DFT results

crystal; system; theory; remark; initial-state term of ΔEB(N 1s) relative to the substrate line [eV]
bare TiN(100) surface; "N atom (bonded to 3 C; one of 2 alike) of intact adsorbed 1,3-dimethylimidazol-2-ylidene, coverage = 0.86/nm2"; r2SCAN ΔSCF on r2SCAN+rVV10 geometries; its lab check passed, but had no case like this; 3.49